Calculated properties

Calculations on GaRhSe3 (R3m) with r²SCAN+rVV10 yield a magnetic moment of 0.0 μ_B/atom. With r2SCAN, we obtain for SrSiBH (P3m1) a cell volume per atom of 15 A^3/atom. With r²SCAN+D4, we obtain for Li9B10C10 (R-3m, No. 166) a sliding barrier ΔE_slide of 1.91 meV/Å² and a sliding energy barrier (higher value if there are two interlayer gaps) of 1.91 meV/Å². Calculations on ZnBePo2 (I-42d, No. 122) with r2SCAN yield a ΔEf of -0.2 eV atom⁻¹. Calculations on VCsO2Cl2 (Pnma, No. 62) with r²SCAN+rVV10 yield a volumetric mass density of 3.31 g cm⁻³, an E_compound − E_competing phases of 16 meV/atom and a cohesion energy of 4.56 eV atom⁻¹. Calculations on AlSc2SbS6 (R-3, No. 148) with r²SCAN+rVV10 yield a cell volume per atom of 21 A^3/atom. Calculations on YCdO3H3Cl2 (P2_1/m, No. 11) with HSE06+D3 yield a calculated energy band gap of 2.7 eV. With HSE06, we obtain for BiY3S6 (P2_1/m, No. 11) a calculated energy band gap of 2.6 eV.